Calculations on gaseous MoOBr2 (name: dibromooxomolybdenum) with binary-encounter-Bethe (BEB) theory on Hartree-Fock orbitals with an ωB97M-V threshold (remark: not checked against measurements; Hartree-Fock's electronic state may differ from DFT's) yield an electron-impact ionization rate coefficient (Maxwellian electrons, kT = 2 eV) of 2.9e-16 m³/s, an electron-impact ionization rate coefficient (Maxwellian electrons, kT = 3 eV) of 2.6e-15 m³/s, an electron-impact ionization rate coefficient (Maxwellian electrons, kT = 5 eV) of 1.8e-14 m³/s and an electron-impact ionization rate coefficient (Maxwellian electrons, kT = 10 eV) of 9.1e-14 m³/s.
Calculations on the gas-phase dissociation SnMe(OH) → SnMe + OH with B2GP-PLYP-D3(BJ)//ωB97X-D3(BJ) (remark: not checked against measurements) yield a bond dissociation energy at 0 K of 3.93 eV.
Calculations on the transition state for gas-phase ligand exchange between Co(CH2CHCH2)(CO)3 and SiH2Cl2 to give CoCl(CO)3 and SiH2ClCH2CHCH2 (triplet path) with ωB97X-D3(BJ) yield a magnitude of the imaginary frequency of 258 cm-1, a C-Si distance (additional bond between the two reactants) of 2.93 Å, a C-Si Mayer bond order (additional bond between the two reactants) of 0.12, a total Hirshfeld charge on the first reactant's atoms of 0.14 e and a net spin population on the first reactant's atoms of 1.89.
With transition-state theory on rev-vdW-DF2//r2SCAN+rVV10, we obtain for the reaction N-H* + Hf(MeCp)2Me2 → N-Hf(MeCp)2Me* + CH4 (with that N pulled off the surface in the product's settled form, so that the unit has no bond to the surface; Hf(MeCp)2Me2 = dimethylbis(methylcyclopentadienyl)hafnium) on AlN(0001) slab in which three of every four top aluminum atoms carry NH2 and the fourth carries NH3 (1.00 nm² cell, gas at 10 Pa) (remark: not checked against measurements; a product has no bond to the surface, and might desorb; the polar slab has an unscreened field) a Arrhenius activation energy of desorption of the gaseous product (250 °C) of 0.12 eV and a log10 of the rate constant of desorption of the gaseous product in s⁻¹ (250 °C) of 11.9.
With HSE06 on r2SCAN geometries, we obtain for an O atom (bonded to 2 In and 2 Zn; 3.28 Å from the defect) at an O vacancy (charge 0; the missing O was bonded to 3 In and 1 Zn; nearest metals In at 1.7 Å, In at 1.8 Å, In at 2.7 Å, Zn at 2.7 Å and In at 3.6 Å) in amorphous InGaZnO_x (In/Ga/Zn molar ratio 5/1/3) (remark: such values missed their lab check; a learned potential made the glass) a quadrupole coupling C_Q of ¹⁷O of 2.22 MHz.
With r2SCAN+rVV10, we obtain for wurtzite ZnO alloyed with Mg at 16.7% of the cation sites (stress-free, one quasi-random Zn40Mg8O48 cell) (remark: not checked against measurements) an electromechanical coupling kt² of 10.4 %.
Calculations on gaseous AlH2(NHtBu) (name: (tert-butylamido)dihydridoaluminium) with CCSD(T)//ωB97X-D3(BJ) (remark: not checked against measurements; the ion is at best metastable) yield an adiabatic electron affinity of -0.08 eV and an anion vertical detachment energy of 0.60 eV.
With harmonic transition-state theory on rev-vdW-DF2, we obtain for the reaction Mo((CH3)3CN)2(CH3)Cl* + H* → Mo((CH3)3CN)2Cl* + CH4* on Mo(110) (remark: this method missed its lab check on barriers; a ligand is bound by another atom than usual; further bonds break past the saddle) a log10 of the forward rate constant in s⁻¹ (200 °C, per site at unit coverages) of 0.6, a log10 of the forward rate constant in s⁻¹ (300 °C, per site at unit coverages) of 2.7 and a log10 of the forward rate constant in s⁻¹ (400 °C, per site at unit coverages) of 4.2.
With detailed balance with unit sticking on r2SCAN+rVV10//rev-vdW-DF2, we obtain for Hdmpd adsorbed on Ru(10-15) (Hdmpd: 2,4-dimethyl-1,3-pentadiene) (remark: the same calculation in rev-vdW-DF2 missed its lab check on binding energies) a log10 of the desorption rate constant in s⁻¹ (200 °C) of -20.1, a log10 of the desorption rate constant in s⁻¹ (300 °C) of -13.3 and a log10 of the desorption rate constant in s⁻¹ (400 °C) of -8.6.
Calculations on the gas-phase dissociation AcOEt⁻ (in loosely held pieces) → OAc⁻ + C2H5 (parent molecule: ethyl acetate) with ωB97M-V//ωB97X-D3(BJ) (remark: not checked against measurements; the ion is at best metastable) yield a dissociation energy at 0 K of 0.24 eV.
Calculations on I loss from SiH2I⁺ to give SiH2⁺ in the gas phase with ωB97M-V//ωB97X-D3(BJ) (remark: not checked against measurements) yield a dissociation energy at 0 K of 3.57 eV.
With r2SCAN+rVV10, we obtain for the band of the Si-O stretch of OH bonded to Si (mixed with the motion of the slab's own bonds; one mode per cell) at the reacting site after the step Mo(CO)6 → Mo(CO)5* + CO on hydroxylated α-cristobalite SiO2(101) (single silanols, 4.9 OH/nm²) (1.6 nm² cell) (remark: the product may have lower forms) a mean length of the stretching bonds of 1.618 Å, a Cartesian force constant between the bond's two atoms (along the bond) of 28.3 eV/Å² and a share of the named motion in the band of 65 %.
With PBEsol ΔSCF on r2SCAN+rVV10 geometries, we obtain for a C atom (in a molecule with no bond to the surface; bonded to 3 H and N; one of 2 alike) of intact adsorbed SiMe3(NMe2) on Si(100)-(2×1):H,OH with one of each on every dimer and all OH along the same edge of the row (coverage 0.85 per nm²) (remark: its lab check passed, but had no case like this) a core-level C 1s binding energy (from the vacuum level of the adsorbate-free surface, calibrated to one measured line) of 290.30 eV.
With detailed balance with unit sticking on rev-vdW-DF2, we obtain for ring fragment cyclo[C(CH2CH3)(SiI3)CHCHCHCH] adsorbed on the Si-terminated NiSi2(111) facet (remark: this method missed its lab check on binding energies) a log10 of the desorption rate constant in s⁻¹ (200 °C) of 8.9, a log10 of the desorption rate constant in s⁻¹ (300 °C) of 10.8 and a log10 of the desorption rate constant in s⁻¹ (400 °C) of 12.1.
Calculations on polar orthorhombic (Pca21) Hf0.5Zr0.5O2 with Mg on 3.12% of the cation sites and compensating vacancies on 1.56% of the O sites (clamped to the polar phase's (111) plane at -3% biaxial strain, in its own lowest orientation, one quasi-random Zr16Hf15MgO63 cell) with DFT-r2SCAN (remark: not checked against measurements) yield a calculated band gap (counting any defect levels) of 4.22 eV.
With transition-state theory on optB88-vdW//r2SCAN+rVV10, we obtain for tricarbonyl(trimethylenemethane)ruthenium adsorbed on a full inhibitor layer of iodoethane (bound by EtI → C2H5* + I*; 2.7 per nm²) on bare Cu(111) surface (1.48 nm² cell) (remark: not checked against measurements; with estimated vibrations) a log10 of the rate constant of molecular desorption in s⁻¹ (150 °C) of 12.5.
Calculations on vanadium interstitial migration in monoclinic HfO2 (path: the lowest for long-range travel along one line, charge +2) with DFT-r2SCAN (remark: a rival form or path lies close; the supercell may bias an open shell's anisotropy; not checked against measurements) yield a lowest principal value of the saddle's elastic dipole less the ground state's orientation average (positive if it expands the crystal) of 2.8 eV, a middle principal value of the saddle's elastic dipole less the ground state's orientation average (positive if it expands the crystal) of 7.8 eV and a highest principal value of the saddle's elastic dipole less the ground state's orientation average (positive if it expands the crystal) of 27.1 eV.
Calculations on nickel in an interstitial position in C (Fd-3m) with r2SCAN with HSE06 band edges (remark: a lower state may be missing) yield a zero phonon line (electron capture at charge +1) of 4.54 eV, a relaxation energy (electron capture at charge +1) of 0.47 eV, a mean phonon energy (electron capture at charge +1) of 50 meV, a lower bound on the Huang Rhys factor (electron capture at charge +1) of 9.6, a classical barrier to nonradiative capture (electron capture at charge +1) of 8.71 eV and an emission width at 300 K (electron capture at charge +1) of 0.42 eV.
Calculations on cerium-doped Hf0.5Zr0.5O2 in the polar Pca2_1 phase, Ce on 6.25% of cation sites ((001) film at -3% biaxial strain, one quasi-random Hf15Zr15Ce2O64 cell, single domain, axis 1 the long one and 3 along the polarization as counted from fluorite) with r2SCAN+rVV10 (remark: not checked against measurements; functionals disagree widely) yield a piezoelectric constant e33 of -0.66 C/m².
With r2SCAN+rVV10, we obtain for the reaction W(CO)6 → W(CO)5* + CO* on bare W(110) surface (1.13 nm² cell) (remark: other bonds change too) a Bader charge of the reacting C atom at the transition state of -0.06 e.
With r2SCAN+rVV10, we obtain for wurtzite AlN with 16.7% Mg and 16.7% Si on the cation sublattice ((0001) film at +1% biaxial strain, one quasi-random Al32Mg8Si8N48 cell) (remark: this method missed its lab check) an optical permittivity perpendicular to c of 4.26 and an optical permittivity along c of 4.43.
Calculations on an In atom (bonded to 4 O at 2.00 to 2.08 Å) in low-density amorphous InGaZnO4 (4.75 g/cm³) (defect-free, quenched sample 3) with DFT-r2SCAN (remark: such values missed their lab check, which had only other elements; a learned potential made the glass; the sign means little, as η is near 1) yield a quadrupole coupling C_Q of ¹¹⁵In of -233 MHz and a field-gradient asymmetry η of 0.98.
Calculations on a pair of neutral Ba and La atoms in vacuum (lowest electronic state found) with scalar-relativistic r2SCAN yield a highest occupied orbital energy (0.35 Å apart) of -3.34 eV, a highest occupied orbital energy (0.4 Å apart) of -2.88 eV, a highest occupied orbital energy (0.45 Å apart) of -2.52 eV, a highest occupied orbital energy (0.5 Å apart) of -2.18 eV, a highest occupied orbital energy (0.6 Å apart) of -2.39 eV and a highest occupied orbital energy (0.7 Å apart) of -2.45 eV.
With DFT-r2SCAN, we obtain for hydrogen in an interstitial position neighboring a vacant oxygen site in alpha-Al2O3 (R-3c) (charge +1, C2 symmetry, local vibrational mode: the 2nd highest of 3) (remark: the H fills the vacancy) a harmonic wavenumber of 1136 cm-1.